First-principles data

[HSE06, on the structure from r2SCAN] Gd6WO12 in No. 148: high-frequency dielectric constant = 4.14
[r2SCAN0] rock salt lithium fluoride: high-frequency dielectric constant = 1.94, frequency of the lowest Γ-point optical mode = 327 1/cm, maximum phonon frequency ω_max at Γ (with NAC) = 677 1/cm [expt.: electronic permittivity = 2]
[HSE06 hybrid DFT] magnesium tantalate in No. 62: high-frequency dielectric constant = 4.26, frequency of the lowest Γ-point optical mode = 26 1/cm, maximum phonon frequency ω_max at Γ (with NAC) = 989 1/cm
[HSE06, on the structure from r2SCAN+U] DyFeO3 orthoferrite: high-frequency dielectric constant = 4.98
[r2SCANh] double perovskite Ba2LuSbO6: high-frequency dielectric constant = 3.86, frequency of the lowest Γ-point optical mode = 75 1/cm, maximum phonon frequency ω_max at Γ (with NAC) = 775 1/cm
[r2SCAN meta-GGA] Cu2Al2Te3S in C2: high-frequency dielectric constant = 8.07, frequency of the lowest Γ-point optical mode = 65 1/cm, maximum phonon frequency ω_max at Γ (with NAC) = 417 1/cm
[r2SCAN0] Ca2Hf3O8 in C2/m: high-frequency dielectric constant = 3.30, frequency of the lowest Γ-point optical mode = 93 1/cm, maximum phonon frequency ω_max at Γ (with NAC) = 696 1/cm
[HSE06 hybrid DFT] schafarzikite-type zinc antimonite: high-frequency dielectric constant = 4.17, frequency of the lowest Γ-point optical mode = 50 1/cm, maximum phonon frequency ω_max at Γ (with NAC) = 756 1/cm
[r2SCANh] ZnBeO2 in No. 33: high-frequency dielectric constant = 3.40, frequency of the lowest Γ-point optical mode = 130 1/cm, maximum phonon frequency ω_max at Γ (with NAC) = 931 1/cm
[HSE06, on the structure from r2SCAN+U] Mn3TeO6 in R-3: high-frequency dielectric constant = 3.76
[r2SCAN+U] Ba2MgMoO6 in No. 225: high-frequency dielectric constant = 4.49, frequency of the lowest-lying optical mode = 122 1/cm, maximum phonon frequency ω_max at Γ (with NAC) = 781 1/cm, maximum principal refractive index n_max = 2.12, largest principal value of Z*(Mo) = 6.64 e
[HSEsol] MgCd7Te8 in No. 216: high-frequency dielectric constant = 6.87, frequency of the lowest Γ-point optical mode = 30 1/cm, maximum phonon frequency ω_max at Γ (with NAC) = 255 1/cm
[HSEsol] LiGaSn2Se6 in No. 9: high-frequency dielectric constant = 5.64, frequency of the lowest Γ-point optical mode = 31 1/cm, maximum phonon frequency ω_max at Γ (with NAC) = 282 1/cm
[r2SCANh] Ag2HgGeSe3S in P1: high-frequency dielectric constant = 7.76, frequency of the lowest Γ-point optical mode = 23 1/cm, maximum phonon frequency ω_max at Γ (with NAC) = 380 1/cm
[r2SCANh] Zr3TiO8 in No. 1: high-frequency dielectric constant = 4.86, frequency of the lowest Γ-point optical mode = 106 1/cm, maximum phonon frequency ω_max at Γ (with NAC) = 828 1/cm
[HSE06, on the structure from r2SCAN] Ca11Fe2N10 in No. 8: high-frequency dielectric constant = 5.00
[r2SCANh] strontium thiogallate in No. 70: high-frequency dielectric constant = 4.66, frequency of the lowest Γ-point optical mode = 57 1/cm, maximum phonon frequency ω_max at Γ (with NAC) = 415 1/cm
[HSE06 hybrid DFT] Lu2MoO6 in C2/c: high-frequency dielectric constant = 4.15, frequency of the lowest Γ-point optical mode = 68 1/cm, maximum phonon frequency ω_max at Γ (with NAC) = 912 1/cm
[r2SCANh] tetragonal double perovskite Sr2GaSbO6: high-frequency dielectric constant = 3.78, frequency of the lowest Γ-point optical mode = 24 1/cm, maximum phonon frequency ω_max at Γ (with NAC) = 808 1/cm
[r2SCAN0] lutetium aluminum garnet (LuAG): high-frequency dielectric constant = 3.20, frequency of the lowest Γ-point optical mode = 92 1/cm, maximum phonon frequency ω_max at Γ (with NAC) = 909 1/cm
[HSE06 hybrid DFT] BaDy2S4 in Pnma: high-frequency dielectric constant = 5.30, frequency of the lowest Γ-point optical mode = 44 1/cm, maximum phonon frequency ω_max at Γ (with NAC) = 331 1/cm
[r2SCAN meta-GGA] CaMg2F6 in C2/m: high-frequency dielectric constant = 1.93, frequency of the lowest Γ-point optical mode = 114 1/cm, maximum phonon frequency ω_max at Γ (with NAC) = 623 1/cm
[r2SCAN meta-GGA] CaFe2O4-type strontium indate: high-frequency dielectric constant = 4.17
[r2SCAN meta-GGA] Mg2CdSe3 in Cmc21: high-frequency dielectric constant = 4.80, frequency of the lowest Γ-point optical mode = 46 1/cm, maximum phonon frequency ω_max at Γ (with NAC) = 324 1/cm
[r2SCAN meta-GGA] chalcopyrite silver gallium telluride: high-frequency dielectric constant = 9.99, frequency of the lowest Γ-point optical mode = 30 1/cm, maximum phonon frequency ω_max at Γ (with NAC) = 213 1/cm, largest eigenvalue of the static dielectric tensor = 12.6 [expt.: electronic permittivity = 11 (along c, 300 K)]
[HSEsol] Na2PbBr4 in No. 65: high-frequency dielectric constant = 3.34, frequency of the lowest-lying optical mode = 36 1/cm, highest vibrational frequency = 176.4 1/cm
[HSE06, on the structure from r2SCAN] CuMg2V2O8 in No. 14: high-frequency dielectric constant = 3.87
[HSE06, on the structure from r2SCAN] Li2MnSnO4 in No. 7: high-frequency dielectric constant = 3.32
[HSE06 hybrid DFT] tetragonal copper chromite in No. 141: high-frequency dielectric constant = 5.13, frequency of the lowest Γ-point optical mode = 97 1/cm, maximum phonon frequency ω_max at Γ (with NAC) = 704 1/cm, static birefringence = 1.388, lowest polar transverse optical phonon frequency ω_TO = 97 1/cm
[r2SCANh] BiScO4 in No. 13: high-frequency dielectric constant = 4.90, frequency of the lowest Γ-point optical mode = 120 1/cm, maximum phonon frequency ω_max at Γ (with NAC) = 718 1/cm
[r2SCANh] Ba4Ta2O9 in P63/m: high-frequency dielectric constant = 3.50, frequency of the lowest Γ-point optical mode = 38 1/cm, maximum phonon frequency ω_max at Γ (with NAC) = 816 1/cm
[r2SCAN meta-GGA] SrZnF4 in No. 36: high-frequency dielectric constant = 2.30